Simulation summary

Sr3NaSbO6 (space group R-3c); r²SCAN; elastic shear modulus 57 GPa; Young's modulus E 144 GPa
nickel germanate (Ni2GeO4) (space group Fd-3m); r²SCAN+U; formation enthalpy -1.59 eV per atom